r²SCAN predicts that BaAg2CuV2O8 (010) (space group P-1, #2) (terminated by O over O, Ag and AgVO, from the bulk band edges) has an E_vac − E_VBM of 6.6 eV.
r²SCAN predicts that Ba3GeO5 (001) (space group P4/ncc, #130) (terminated by half a plane of Ba over O) has a vertical relaxation of surface barium (negative towards the centre of the slab) of -0.30 angstrom.
HSE06 predicts that K2NiZr2F12·6H2O (100) (space group P21/c, #14) (terminated by F over H, from the bulk band edges) has an E_vac − E_CBM of 1.4 eV.
HSE06 predicts that the (021) surface of MnC6O6N2H6S2F6 (space group P-1) (ending in ON over F, from the bulk band edges) has an E_vac − E_VBM of 7.7 eV.
r2SCAN with HSE06 band edges predicts that the Se vacancy (V_Se) in CdAl4As4Se (space group R3m, #160) (remark: further charges may be stable) has a N_unpaired (q = +2) of 0.00, a N_unpaired (q = 0) of 0.00, a N_unpaired (q = -1) of 1 and a N_unpaired (q = -2) of 0.00.
r2SCAN with HSE06 band edges gives substitutional Nd on the Ag site in tetragonal AgKO (space group No. 139) (defect formation energy minimized over growth conditions) (remark: further charges may be stable) a defect formation energy of the +2 charge state for E_F at the valence band edge of 1.86 eV, a defect formation energy of the +1 charge state for E_F at the valence band edge of 3.44 eV and a defect formation energy of the 0 charge state for E_F at the valence band edge of 5.79 eV.
r²SCAN gives barium tellurite (011) (space group P21/m, #11) (terminated by Te over O, from the bulk band edges) an E_vac − E_VBM of 5.4 eV.
r²SCAN gives CaY2S4 (space group Pnma, #62) a theoretical minimum direct band gap of 1.93 eV.
r²SCAN gives a dilute Ga impurity in ZrSi2-type hafnium disilicide (remark: it replaces Si; with a chemical potential of 0.0 eV for the replaced atom) an enthalpy of dissolution of the solute from its elemental form of -0.18 eV.
HSE06 gives the (110) face of keutschite (AgCu2AsS4) (terminated by S over 2 Cu, from the bulk band edges) an E_vac − E_VBM of 6.3 eV.
r2SCAN+rVV10 predicts that the (100) surface of Cs2PtCl4 (space group P4/mmm) (ending in half a plane of Cs over 2 Cl) has a surface energy per unit area of 0.2 J/m².
r2SCAN+rVV10 gives the (110) surface of chalcopyrite ZnGeSb2 (space group I-42d) (ending in ZnGeSb2 over ZnGeSb2) an isotropic part of the surface stress tensor (positive for tension) of 0.6 N/m.
r2SCAN+rVV10 predicts that the neutral Ge vacancy (V_Ge) in GeAs2Te4 (space group R-3m, #166) (germanium chemical potential at its upper limit) has a formation enthalpy of 0.0 eV.
r²SCAN predicts that a random alloy of LaCu0.5Rh1.5Si2 (space group I4/mmm) has a formation energy from the elements of -1.0 eV atom⁻¹.
r²SCAN predicts that the neutral Ba vacancy (V_Ba) in barium hexafluorostannate (space group R-3, #148) (barium chemical potential at its upper limit) has a formation enthalpy of 16.4 eV.
DD-RSH-CAM gives an interstitial H atom (H_i) in In2GaF5 (space group C2/c, #15) a (+/-) level relative to the valence band maximum of 2.15 eV and a (+/-) level's depth below the conduction band minimum of 1.51 eV.